Within HSE06@PBE, cadmium hafnate [R3c] (at the lattice parameters of ZnHfO3) is found to have a computed minimum direct band gap of 4.607 eV.

Al2CuCo [P4mm] was studied in LDA, where its D(E) averaged from about 0.2 eV below to about 0.2 eV above EF equals 0.509 states/eV per atom, its average band velocity magnitude at EF equals 3.846 10⁵ m/s, its spin polarization P close to the Fermi level equals -9.03 % and its largest local spin magnetic moment μ_spin equals 0.518 Bohr magnetons.